First-principles data

[r²SCAN on HSE06 geometries] bixbyite In2O3, nitrogen at the oxygen position complexed with nitrogen at the oxygen position, charge +2, spin 1, about C2 symmetry, nucleus: In with 4 O at 2.10 to 2.14 Å and 2 N at 2.25 Å, 2.25 Å from the atom with the most spin: quadrupole coupling eQVzz/h of ¹¹⁵In = 200 MHz, net spin on the atom (in its Voronoi cell) = 0.018 electrons